Calculated properties

formula	symmetry	case	method	remark	threshold defect concentration (lowering the lattice thermal conductivity at 300 K by 10%) [cm⁻³]	threshold defect concentration (lowering the lattice thermal conductivity at 300 K by 50%) [cm⁻³]
4H-SiC	-	Fe-for-Si substitution (FeSi), 4H, Si(h) site, charge state -1, 5 unpaired electrons, free-carrier scattering neglected, directionally averaged	HSE06 (partly with r²SCAN force constants) + T-matrix and Boltzmann transport	the same calculation in r2SCAN missed its lab check on dopants that give free carriers; the defect's scattering is probably a little low; leaves out scattering by the defect's spin or reorientation	5.2e+18	1.1e+20
ZnInGaO4	R3m	La on Ga's site, ordered model, neutral, averaged over directions	HSE06 (partly with r²SCAN force constants) + T-matrix and Boltzmann transport	the same calculation in r2SCAN missed its lab check; the real, disordered material conducts heat much less well	2.1e+19	6.5e+20
BN	F-43m	Sb on B's site, charge +2, no free-carrier scattering	r²SCAN + T-matrix and Boltzmann transport	this method missed its lab check on dopants that give free carriers; the defect's scattering is probably a little low	2.6e+18	4.9e+19
alpha-Al2O3	-	Cd-for-Al substitution (CdAl), defects of charge -1, no scattering by free electrons or holes, mean over crystal directions	HSE06 (partly with r²SCAN force constants) + T-matrix and Boltzmann transport	the same calculation in r2SCAN missed its lab check on dopants that give free carriers; the defect's scattering is probably a little low; may not be converged in the phonon mesh	1.9e+19	3.7e+20
cubic diamond (C)	-	interstitial Ni atom (Ni_i), uncharged	HSE06 (partly with r²SCAN force constants) + T-matrix and Boltzmann transport	the same calculation in r2SCAN missed its lab check; from a small supercell, whose images affect the defect strongly; rough, as an atom is too loosely held to be harmonic	1.1e+18	1.4e+19
diamond cubic Si	Fd-3m	interstitial Fe, neutral, 2 unpaired electrons	r²SCAN + T-matrix and Boltzmann transport	this method missed its lab check; leaves out scattering by the defect's spin or reorientation	7.9e+18	1.4e+20
B1 MgO	-	interstitial As atom (As_i), q = +3, no scattering by free electrons or holes	HSE06 (partly with r²SCAN force constants) + T-matrix and Boltzmann transport	the same calculation in r2SCAN missed its lab check on dopants that give free carriers; the defect's scattering is probably a little low	9.5e+18	1.2e+20
wurtzite GaN	P63mc	Mo-for-Ga substitution (MoGa), isotropic average, +1 charge state, 2 unpaired spins, electron-phonon scattering not included	PBEsol (partly with r²SCAN force constants) + T-matrix and Boltzmann transport	the same calculation in r2SCAN missed its lab check on dopants that give free carriers; the defect's scattering is probably a little low; leaves out scattering by the defect's spin or reorientation; from a small supercell, whose images affect the defect strongly	1e+19	1.5e+20